First-principles data

With r²SCAN, we obtain for Pd3B (Pnma) a modulus of rigidity (G) of 56 GPa and a Young's modulus E of 154 GPa.

With r²SCAN, we obtain for Be6 C5 Mo2 (#166) a computed energy band gap of 0.11 eV.

With HSE, we obtain for B3 Ba1 C2 N1 (#63) a computed energy band gap of 0.00 eV.

Calculations on cobalt phosphoselenide (CoPSe) (#31) with r²SCAN yield a volumetric mass density of 6.29 g cm⁻³, an energy relative to competing phases of 23 meV atom⁻¹, a cohesive energy Ec of 4.00 eV per atom and a density of states at the Fermi energy of 0.02 per eV per atom. In the lab, CoPSe (pyrite type, high-pressure modification, Pa-3) shows a density of 6.29 g/cm³ (298 K, X-ray density).

With r²SCAN, we obtain for Bi2 Ca1 O6 (#162) a volumetric mass density of 6.93 g cm⁻³, an energy relative to competing phases of 29 meV atom⁻¹ and a cohesive energy Ec of 4.08 eV per atom.

Calculations on Ta3W (Pm-3n) with r²SCAN yield a volumetric mass density of 16.97 g cm⁻³, an energy relative to competing phases of 82 meV atom⁻¹, a cohesive energy Ec of 7.94 eV per atom and a density of states at the Fermi energy of 1.22 per eV per atom.

Calculations on BaMnFe3O7 (C2) with the RPA on the spins' coupling (on r2SCAN+U's orbitals) yield a FM stabilisation energy in the random-phase approximation (RPA) of -251 meV per magnetic atom.

With r²SCAN, we obtain for Mg1 Mn2 N1 Sb1 (#123) an enthalpy of formation of -0.50 eV per atom.

Calculations on Cu1 In2 N5 Si2 (#57) with r²SCAN yield a volumetric mass density of 5.46 g cm⁻³, an energy relative to competing phases of 92 meV atom⁻¹ and a cohesive energy Ec of 4.74 eV per atom.

With r2SCAN+rVV10, we obtain for N6 Sn1 W3 Zr1 (#147) a volumetric mass density of 9.86 g cm⁻³, a cohesive energy Ec of 6.53 eV per atom and a density of states at the Fermi energy of 0.051 per eV per atom.

Calculations on Mo5 N4 (#25) with r²SCAN yield an enthalpy of formation of -0.44 eV per atom.

Calculations on Ba3 Bi1 O4 Sn1 (#39) with r²SCAN yield a volume of 21.7 Å^3/atom.

With r²SCAN, we obtain for Ba3HfO5 (P4/ncc) an enthalpy of formation of -3.15 eV per atom.

Calculations on a (103)-oriented surface of Al2 Ge2 O7 (#10) with r²SCAN yield a surface energy γ of 1.21 J/m2.

Calculations on VMnFeGa (F-43m) with r²SCAN yield a volumetric mass density of 7.22 g cm⁻³, an energy relative to competing phases of 48 meV atom⁻¹, a cohesive energy Ec of 4.05 eV per atom and a density of states at the Fermi energy of 0.77 per eV per atom.

With r2SCAN+U, we obtain for vanadium(III) oxyfluoride (VOF) (#10) a magnetization M of 0.00 Bohr magnetons per atom.

Calculations on CsCl-type SrTe (Pm-3m) with r2SCAN+rVV10 yield a volumetric mass density of 5.37 g cm⁻³, an energy relative to competing phases of 250 meV atom⁻¹ and a cohesive energy Ec of 4.01 eV per atom. When SrTe (Fm-3m) is measured, the cohesive energy is 3.42 eV per atom (heats of formation). When SrTe (rock-salt, Fm-3m) is measured, the density is 4.83 g/cm³.

With r2SCAN+rVV10, we obtain for Fe1 Ga2 S5 (#58) a volumetric mass density of 3.45 g cm⁻³, an energy relative to competing phases of 116 meV atom⁻¹, a cohesive energy Ec of 3.90 eV per atom and a density of states at the Fermi energy of 0.19 per eV per atom.

With PET-MAD, harmonic, on a structure that the potential relaxed and DFT didn't, we obtain for Sb1 Sc1 Se2 (#11) a lowest Γ-point optical phonon frequency from a machine-learned potential (negative if imaginary) of 28 cm⁻¹, a highest Γ-point phonon frequency without LO-TO splitting (machine-learning potential) of 287 cm⁻¹, a lowest vibrational wavenumber among modes that double the unit cell (machine-learned force field, negative when imaginary) of 17 cm⁻¹, a wavenumber of the largest imaginary mode from a machine-learned force field (written as negative, 0 if absent) of 0 cm⁻¹, a highest phonon frequency from a machine-learned interatomic potential of 287 cm⁻¹ and a mean phonon frequency ⟨ω⟩ (MLIP) of 143 cm⁻¹.

Calculations on Co3 V5 Y1 (#25) with r²SCAN yield an enthalpy of formation of -0.11 eV per atom.

Calculations on Mo1 O6 Y1 Zn2 (#29) with r²SCAN yield an enthalpy of formation of -2.35 eV per atom.

With r²SCAN, we obtain for Al1 Fe4 Ge2 Si4 (#123) (NSP calculation) a volumetric mass density of 5.98 g cm⁻³, a cohesive energy Ec of 4.55 eV per atom and a density of states at the Fermi energy of 0.34 per eV per atom.

With r²SCAN, we obtain for a (10-11)-oriented surface of Cr2 O6 U1 (#162) a valence band maximum below the vacuum level of 5.32 eV.

With LDA, we obtain for silica (SiO₂) (#122) (compare: structure) a computed Eg (LDA) of 4.73 eV. When SiO2 (phase not stated) is measured, the band gap is 9.0 eV (300 K).